Computed values

formula; space group; system; method; remark; result
AlMe3 adsorbed on α-cristobalite SiO2(101) with 4.9 Si-CH3 per nm²; -; molecular adsorption, coverage 0.61 nm⁻²; RPA@PBEsol//r²SCAN+rVV10; "not checked against measurements; counts from the monomer, though the vapour can be largely dimers"; adsorbate binding energy Eb (more negative = stronger binding) -0.26 eV
gas-phase reaction cyclo[CH2CHCHCH2CHCHCHCH] → cyclo[CHCHCHCHCHCHCHCH] + H2; -; -; r²SCAN+rVV10//PBE0-D3(BJ); the same calculation in ωB97M-V missed its lab check on main-group barriers; activation enthalpy ΔH‡ at 298 K, one step 263.2 kJ/mol
Al8Mo3; C2/m; Al vacancy, the 4i Al site whose nearest neighbor is Mo at 2.55 Å, cell with β = 101°; RPBE + defect scattering theory; "not checked against measurements; only the initial slope, as a whole at.% may add far less; may not be converged with the cell's size"; direction-averaged residual resistivity per atomic percent in the dilute limit 3980 μΩ cm per at.%
individual Fe atom on an uncovered TiN(100) substrate; -; -; r²SCAN+rVV10; -; "closest N separation at the diffusion saddle point (lowest-barrier hop) 2.23 angstrom; Δz from the clean surface's topmost atom, at the saddle point of the hop with the lowest activation energy 1.72 angstrom; net Bader charge at the saddle point of the lowest-energy hopping path 0.07 e; adatom spin moment magnitude (Hirshfeld) at the lowest-barrier hopping saddle point 3.57 Bohr magnetons"
AlN(10-10) with adsorbed NH₂ (one per top Al) and H (one per top N); -; reaction N-H* + AlMe3 → N-AlMe2* + CH4 (first ligand exchange), 0.93 nm² surface cell; r²SCAN+rVV10; other bonds change too; "Bader charge of reacting H (TS) 0.40 e; Bader charge of reacting Al (TS) 2.43 e; Bader charge of reacting C (TS) -0.62 e"
gaseous RuO2Cl2; -; name: dichlorodioxoruthenium; ωB97M-V//ωB97X-D3(BJ); "not checked against measurements; unsure, as CCSD(T) disagrees"; "electron affinity at the fixed neutral geometry 3.21 eV; vertical detachment energy of the anion 3.92 eV"
interface model of orthorhombic Hf₀.₅Zr₀.₅O₂(100) on a-SiO₂; -; "O atom (bonded to 2 Hf at 2.08 to 2.23 Å and 2 Zr at 2.14 to 2.27 Å; 2.6 Å from the defect's centre; 5.1 Å into the orthorhombic Hf0.5Zr0.5O2 from the interface) at an O vacancy (charge +2; 5.7 Å into the orthorhombic Hf0.5Zr0.5O2 from the interface) in a stack"; r²SCAN ΔSCF on HSE06 geometries; "atoms' shifts narrowly missed their lab check; one small model of the interface; the alloy is an ordered stand-in; atoms move off their sites; the defect has rebonded away from its first site"; core-level O 1s binding-energy shift (relative to the mean line inside the orthorhombic Hf0.5Zr0.5O2 without the defect) 0.46 eV
polar orthorhombic Pca2₁ ZrO₂ with an O vacancy at the 180° domain wall on (100); -; wall without tetragonal-mode reversal or polar-layer shift, moving with O kept inside its metal tetrahedron, one q = 0 defect per 51 Å² of wall, located at (0.25, 0.75, 0.25) in the non-polar parent cell, 3-fold O site; PBEsol on r²SCAN+rVV10 geometries; "not checked against measurements; the wall slides freely from some places; the fixed cell favours places midway through a step; depends on the cell's width"; "ΔE_barrier for the DW to pass the defect, overall, easier direction 0.315 eV; largest overall uphill energy for the domain wall to get past the defect, harder of the two directions 0.337 eV"
N_O in amorphous In-Ga-Zn-O (In:Ga:Zn = 2:2:1); -; O site originally coordinated by three In (2.12, 2.19, 2.25 Å) and one Zn (2.13 Å); DD-PBE0; "a learned potential made the glass; not checked against measurements, and a related check on crystals missed; one site in one model"; "Ec − ε(+/-) 1.24 eV; ε(+/-) − Ev 2.15 eV"
bare (110) face of tungsten; -; "MoCl5 adsorbed on a full inhibitor layer of bis(dimethylamino)dimethylsilane (bound by SiMe2(NMe2)2 → SiC4H12N* + C2H6N*; 1.3 per nm²), 1.48 nm² supercell"; optB88-vdW//r²SCAN+rVV10; "not checked against measurements; the adsorbed precursor is ionized, so this holds only at about one per cell"; molecular adsorption energy (negative if bound) -1.85 eV
CHNH adsorption on Ni-terminated δ-Ni₂Si(100), axes ordered b < a < c; -; -; rev-vdW-DF2; this method missed its lab check; formation energy E_f with respect to gaseous CH₄, NH₃ and H₂ 1.20 eV
gaseous tricarbonyl(2,3-dimethylbutadiene)ruthenium (Ru(dmbd)(CO)3); -; "C atom (bonded to 2 H, C and Ru; one of 2 alike), molecule in isolation"; HSE06 ΔSCF on r²SCAN+rVV10 geometries; its lab check passed, but lacked some of these elements; "C 1s BE (vs. E_vac, one-point calibration to experiment) 289.82 eV; C 1s chemical shift referenced to the carbon atom bonded to 4 H in the free CH₄ molecule -1.02 eV"
an isolated pair of neutral Be and Pd atoms; -; lowest electronic state found, spin-unrestricted; scalar-relativistic r²SCAN; -; "expectation value of the S² operator with the atoms 0.9 Å apart 0.00; expectation value of the S² operator with the atoms 1 Å apart 0.00; expectation value of the S² operator with the atoms 1.1 Å apart 0.00; expectation value of the S² operator with the atoms 1.2 Å apart 0.00; expectation value of the S² operator with the atoms 1.3 Å apart 0.00; expectation value of the S² operator with the atoms 1.4 Å apart 0.00"
gamma-Nb₄N₃; -; -; rev-vdW-DF2; not checked against measurements; "Gibbs free energy of formation at 200 °C from solid Nb and N₂ gas at 1 bar (harmonic approximation) -0.939 eV per atom; Gibbs free energy of formation at 300 °C from solid Nb and N₂ gas at 1 bar (harmonic approximation) -0.898 eV per atom; Gibbs free energy of formation at 400 °C from solid Nb and N₂ gas at 1 bar (harmonic approximation) -0.857 eV per atom"
a-In–Ga–Zn–O with cation ratio In:Ga:Zn = 1:1:4; -; "O atom (bonded to 1 In, 1 Ga and 2 Zn; 3.20 Å from the defect) at an O vacancy (charge +2; the missing O was bonded to 1 In and 3 Zn; nearest metals Zn at 2.0 Å, Zn at 2.3 Å, In at 2.4 Å, Zn at 2.6 Å and Zn at 3.3 Å)"; LAK on r²SCAN geometries; "such values missed their lab check; a learned potential made the glass"; ¹⁷O quadrupole coupling constant (C_Q) 4.13 MHz
amorphous InGaZnO₄ generated with a cooling rate of 270 K/ps; -; "O atom (bonded to 1 In and 2 Ga; 3.56 Å from the defect) at interstitial H (charge +1; as a hydroxyl; nearest metals Ga at 2.3 Å, Zn at 2.5 Å, Zn at 2.6 Å, Ga at 2.6 Å and Zn at 2.8 Å)"; DFT-r2SCAN; "not checked against measurements; a learned potential made the glass; includes a lasting rearrangement of the glass; without the cell's charged background, about 0.2 eV higher per unit of positive charge; with the core hole its sign may differ"; "initial-state oxygen 1s core-electron binding energy minus its mean value in the film without defects 0.30 eV; change in the atom's initial-state O 1s binding energy on introducing the defect 0.04 eV"
SnO₂ (P42/mnm) at a substitutional F doping level of 8.6×10²⁰/cm³ (1.56% of O positions); -; neutral dopants on a regular lattice, r2SCAN cell of the dopant-free crystal, SOC off; LAK on r²SCAN geometries; the same calculation in HSE06 missed its lab check; "Fermi energy measured from the top of the valence band 3.198 eV; doping-induced increase in optical bandgap 1.171 eV; electron optical mass 0.383 m_0; Drude plasma frequency 1.76 eV"
RuSi; Pm-3m; H migration by the interstitial mechanism, no tunneling; r²SCAN + harmonic transition-state theory; "not checked against measurements; rough, as the barrier is comparable to kT; most of the impurity would be trapped at vacancies, so a measured diffusivity would be lower"; "diffusivity of deuterium relative to protium at 100 °C 0.54; diffusivity of deuterium relative to protium at 400 °C 0.65; diffusivity of deuterium relative to protium at 800 °C 0.69"
amorphous Si₃N₄ film surface with NH₂ and NH site densities of 4.3 and 4.3 nm⁻², respectively; -; "reaction [C4H8O]* + Mo(PhEt)2 → [C4H8O]Mo(PhEt)* + PhEt (Mo(PhEt)2 = bis(ethylbenzene)molybdenum) at a full inhibitor layer of butanal (bound by butanal → C4H8O*; 0.9 per nm²), 1.16 nm² supercell"; HSE06-D3(BJ)//r²SCAN+rVV10; "not checked against measurements; from a constrained structure, not a true saddle; its edge-sharing tetrahedra may be unusually reactive; one patch of a glass that a learned potential made; the slab has a lower form"; apparent barrier (transition state vs. separated reactants) 1.11 eV
copper dialuminide; I4/mcm; P_{Cu} center; DFT-PBEsol; not checked against measurements; "E_f − E_f,min for P sites, Cu-rich limit bounded by zero native defect formation energy 0.96 eV; E_f − E_f,min for P sites, Al-rich limit bounded by zero native defect formation energy 0.00 eV; E_f − E_f,min for P sites at mid-range chemical potentials 0.29 eV"
a parallel bilayer of MoS2 in AbA BcB stacking; -; sites lettered from the bottom, anions in capitals, doped by two symmetric gates, carriers at 300 K, atoms held fixed; r²SCAN+rVV10; "not checked against measurements; rough if the carriers fill a light pocket"; "Fermi level position with respect to the VBM for 3×10¹³ holes/cm² -67 meV; Fermi level position with respect to the VBM for 1×10¹³ holes/cm² -8 meV; Fermi level position with respect to the VBM for 0.3×10¹³ holes/cm² 32 meV; EF − E_CBM at an electron doping of 0.3×10¹³ cm⁻² -35 meV; EF − E_CBM at an electron doping of 1×10¹³ cm⁻² -2 meV; EF − E_CBM at an electron doping of 3×10¹³ cm⁻² 34 meV"
solid Ru(C18H24) (C18H24 has SMILES CC(C)C(c1ccc[cH-]1)C([c-]1cccc1)C(C)C); -; molecular crystal structure, sp. gr. P21, primitive cell containing 2 f.u.; r²SCAN+rVV10//rev-vdW-DF2; the same calculation in rev-vdW-DF2 missed its lab check on differences between like compounds; "electronic sublimation energy (no vibrational corrections) 131.1 kJ/mol; Δ_subH at 298 K (approximated by static Δ_subE − 2RT) 126.1 kJ/mol"
(Al, F) co-substituted perovskite SrTiO₃ (1 Al on Ti sites and 1 F on O sites per 4 formula units); -; stress-free P4 structure, lowest-energy arrangement identified; HSE06 on r²SCAN+rVV10 geometries; not checked against measurements; computed bandgap 3.15 eV
CH4 adsorbed on bare cubic TaN(100), distorted; -; coverage 0.65 per nm², intact; vdW-DF2; "the same calculation in r2SCAN+rVV10 missed its lab check; the thin slab distorts; the surface is metastable, as it has a lower form"; adsorbate binding energy Eb (more negative = stronger binding) -0.14 eV